{"compound": "an As dangling bond (backed by one As, one Ga and one In) with added Br near the interface of Al2O3 on As-terminated In0.5Ga0.5As(001)", "system": "0.9 Å into the In0.5Ga0.5As from interface 1, the upper As-terminated (001) face of In0.5Ga0.5As against Al2O3", "method": "r²SCAN", "remark": "one site in one model; the site was built around H, so may be tight; a lower structure may be missing; the passivant also bonds to other atoms; not checked against measurements", "E_pass (vs. Br₂ molecules, E_F at In₀.₅Ga₀.₅As midgap, exothermic if negative) [eV]": -0.85, "passivation energy E_pass (HBr in, 1/2 H₂ out, negative = exothermic) at midgap Fermi level of In₀.₅Ga₀.₅As [eV]": -0.32}